We ran r2SCAN+rVV10 on a free-standing (111) film of 6 cation layers cut from brookite (Pbca) TiO2 (indexed on a 9.2 × 5.4 × 5.1 Å cell, bare) (remark: not checked against measurements) and found that its diagonal component of the surface stress tensor along the 7.47 Å cell edge (tension positive) is 0.76 N/m, its surface stress ⊥ 7.47 Å cell edge (+ tensile, − compressive) is -0.33 N/m and its absolute off-diagonal component of the surface stress tensor, with one axis along the 7.47 Å cell edge is 0.21 N/m.